Computed values

We ran DFT-PBEsol on gamma-Ge2SiN4 (+3% (111) biaxial strain, out-of-plane dimension fixed) and found that its strain energy per atom is 33.62 meV/atom and its mean in-plane stress (negative in compression) is 17.80 GPa.
We ran PET-OMAD-S+D3(BJ) (machine-learned potential) on hexagonal Al3PAs2 [No. 186] (under uniaxial strain of -2% in the [1-100] direction) and found that its strain energy per atom is 2.676 meV/atom and its stress along the uniaxial loading direction (positive for tension) is -2.006 GPa.
We ran HSE06+D3(BJ) on rhombohedral PbLu2I2 [No. 166] (-2.25% (0001) biaxial strain, out-of-plane dimension fixed) and found that its strain energy per atom is 9.905 meV/atom and its mean in-plane stress (negative in compression) is -2.164 GPa.
We ran DFT-r2SCAN on chalcopyrite CdGeAs2 [I-42d] (+1.5% uniaxial strain along [110]) and found that its strain energy per atom is 1.349 meV/atom and its stress along the uniaxial loading direction (positive for tension) is 1.128 GPa.
When zinc-blende AlAs [F-43m] (+1.5% biaxial strain in the (110) plane) is calculated with DFT (LDA), the strain energy per atom is 4.740 meV/atom and the mean in-plane stress (negative in compression) is 2.253 GPa.
When rocksalt PbSe [No. 225] (under biaxial strain of -1.2% in the (110) plane) is calculated with DFT-r2SCAN, the strain energy per atom is 2.666 meV/atom and the mean in-plane stress (negative in compression) is -1.229 GPa.
When rhombohedral Hf2SrBaO6 [No. 146] (+1.5% [0001]/[11-20] shear strain) is calculated with DFT-r2SCAN, the strain energy per atom is 0.477 meV/atom and the τ is 0.662 GPa.
When rhombohedral CdSrAsI [No. 166] (under biaxial strain of +2% in the (0001) plane) is calculated with r2SCAN+D3(BJ), the strain energy per atom is 5.657 meV/atom and the mean in-plane stress (negative in compression) is 1.363 GPa.
When RbAlPH [P63mc] (+3% biaxial strain in the (0001) plane) is calculated with DFT-PBEsol, the strain energy per atom is 12.30 meV/atom and the mean in-plane stress (negative in compression) is 2.967 GPa.
When monoclinic ScO2 [No. 12] (under uniaxial strain of -1.5% in the [100] direction) is calculated with DFT-PBEsol, the strain energy per atom is 1.747 meV/atom and the stress along the uniaxial loading direction (positive for tension) is -3.495 GPa.
We ran TM on monoclinic GaIn2NaI4 [No. 10] (under uniaxial strain of +0.75% in the [001] direction) (remark: doubtful: the differences between the cells may be largely numerical noise or rounding) and found that its strain energy per atom is 0.100 meV/atom and its stress along the uniaxial loading direction (positive for tension) is 0.110 GPa.
We ran rVV10 on ε-MoO3 (uniaxial strain ∥ [001]: +1.5%, transverse dimensions constant) and found that its strain energy per atom is 0.372 meV/atom and its stress along the uniaxial loading direction (positive for tension) is 0.570 GPa.
We ran DFT-PBEsol on monoclinic Ga2O3 (+3% (010) biaxial strain, out-of-plane dimension fixed) and found that its strain energy per atom is 21.74 meV/atom and its mean in-plane stress (negative in compression) is 10.68 GPa.
When rhombohedral Ca3SiO5 [R3m] (+1% uniaxial strain along [0001], other dimensions held) is calculated with DFT-PBEsol, the strain energy per atom is 0.692 meV/atom and the stress along the uniaxial loading direction (positive for tension) is 1.632 GPa.
When CuAlTe2 [I-42d] (-1.6% biaxial strain in the (001) plane) is calculated with DFT-PBEsol, the strain energy per atom is 3.148 meV/atom and the mean in-plane stress (negative in compression) is -1.193 GPa.
We ran r2SCAN-L on orthorhombic Al3InP3Sb [No. 25] (under biaxial strain of +3% in the (001) plane) and found that its strain energy per atom is 13.11 meV/atom and its mean in-plane stress (negative in compression) is 3.003 GPa.
When trigonal SnPb5S5Se [No. 156] (under biaxial strain of +2.4% in the (0001) plane) is calculated with AM05, the strain energy per atom is 7.215 meV/atom and the mean in-plane stress (negative in compression) is 1.849 GPa.
When cristobalite-type PNO [No. 24] (+2% (010) biaxial strain, out-of-plane dimension fixed) is calculated with PET-MAD-S 1.6 (machine-learned potential), the strain energy per atom is 6.198 meV/atom and the mean in-plane stress (negative in compression) is 3.789 GPa.
We ran vdW-DF-C09 on rhombohedral Pb4SSe2Te [No. 160] (under biaxial strain of -1.5% in the (11-20) plane) and found that its strain energy per atom is 4.189 meV/atom and its mean in-plane stress (negative in compression) is -1.561 GPa.
When omega-Ti (under uniaxial strain of -2.4% in the [1-100] direction) is calculated with spline MEAM (force field), the strain energy per atom is 3.897 meV/atom and the stress along the uniaxial loading direction (positive for tension) is -3.107 GPa.
When rhombohedral Cd4MgSe5 [No. 160] (under biaxial strain of -1.2% in the (0001) plane) is calculated with r2SCAN+D3(BJ)-ATM, the strain energy per atom is 2.197 meV/atom and the mean in-plane stress (negative in compression) is -1.056 GPa.
We ran DFT-HSE06 on hexagonal Ga2Sb [No. 194] (under uniaxial strain of +2.4% in the [0001] direction) (remark: doubtful) and found that its strain energy per atom is 4.175 meV/atom.
We ran DFT-PBEsol on tetragonal Mg3BN3 [No. 123] (uniaxial strain ∥ [001]: +2%, transverse dimensions constant) and found that its strain energy per atom is 3.138 meV/atom and its stress along the uniaxial loading direction (positive for tension) is 5.073 GPa.
When hexagonal SnGaTi4 [No. 187] (under biaxial strain of -4.5% in the (11-20) plane) is calculated with PET-OMAD-S (machine-learned potential), the strain energy per atom is 50.21 meV/atom and the mean in-plane stress (negative in compression) is -12.11 GPa.
We ran PET-OMAD-S (machine-learned potential) on Cs2Na2Mg4SbAs3 [I4mm] (-3.6% biaxial strain in the (001) plane, other dimensions held) and found that its strain energy per atom is 16.27 meV/atom and its mean in-plane stress (negative in compression) is -2.619 GPa.
We ran PET-MAD-S 1.6 (machine-learned potential) on zincblende BeTe (under uniaxial strain of +0.5% in the [001] direction) and found that its strain energy per atom is 0.229 meV/atom and its stress along the uniaxial loading direction (positive for tension) is 0.500 GPa.
When GaAl3P2Sb2 [R3m] (+3.6% shear strain between [11-20] and [1-100]) is calculated with DFT (LDA), the strain energy per atom is 3.214 meV/atom and the τ is 1.280 GPa.
When tetragonal NbAlO4 [No. 119] (under biaxial strain of -1% in the (001) plane) is calculated with DFT-r2SCAN, the strain energy per atom is 2.722 meV/atom and the mean in-plane stress (negative in compression) is -3.592 GPa.
When HfZrS4 [C2/m] (-3% uniaxial strain along [010]) is calculated with DFT (LDA), the strain energy per atom is 9.056 meV/atom and the stress along the uniaxial loading direction (positive for tension) is -4.599 GPa.
When tetragonal Au3Ni [No. 123] (-4.5% (001) biaxial strain, out-of-plane dimension fixed) is calculated with MACE-MPA-0 (machine-learned potential), the strain energy per atom is 75.38 meV/atom and the mean in-plane stress (negative in compression) is -19.18 GPa.
When orthorhombic Zn4SnSe5 [No. 44] (under biaxial strain of -0.5% in the (001) plane) is calculated with PET-OMat-S (machine-learned potential), the strain energy per atom is 0.219 meV/atom and the mean in-plane stress (negative in compression) is -0.268 GPa.
We ran MS0 on orthorhombic Al2In3P2As3 [No. 44] (+1.5% [100]/[001] shear strain) and found that its strain energy per atom is 0.667 meV/atom and its τ is 0.701 GPa.